DFT results

Crystal  Symmetry  Method  Result
F₂KMg₂NaO₁₀Sn₄  C2/m, No. 12  DFT-r2SCAN  density 4.137 g/cm³; mean distance to the nearest neighbour 2.023 Å; lattice constant a 5.810 Å; lattice constant b 9.856 Å; lattice constant c 11.21 Å; β of the conventional cell 101.6 °
GeNbPdSi  Pmn2₁, No. 31  DFT-r2SCAN  density 7.572 g/cm³; mean distance to the nearest neighbour 2.587 Å; lattice constant a 3.462 Å; lattice constant b 5.785 Å; lattice constant c 6.572 Å; mean distance from the Nb site to its 10 nearest neighbours 2.787 Å